We ran DFT-r2SCAN on substitutional tin on the magnesium site (Sn_Mg) in orthorhombic magnesium zinc oxide (MgZnO2) (space group Pmc21) (atomically ordered alloy) and found that its d_min(Sn–O), q = 0 is 2.13 Å and its Δr(Sn) from the lattice site, q = 0 is 0.15 Å.